Simulation summary

r2SCAN+rVV10 run on amorphous SiO2 surface with OH at an areal density of 4.1 nm⁻², surface Si atom (bonded to 3 O, and to O of the adsorbate; 3.4 Å below the adsorbate-free surface's top heavy atom) beside adsorbed atomic O, adsorbate coverage of 0.69 per nm² (remark: one small patch, and a learned potential made the glass; the surface is metastable, as it has a lower form; a bond of the surface opens) finished: minimum bond distance r_min(Si–O) = 1.60 angstrom, length of the longest silicon–oxygen bond = 1.61 angstrom, distance from surface Si to the bonded O atom of the adsorbate = 1.68 angstrom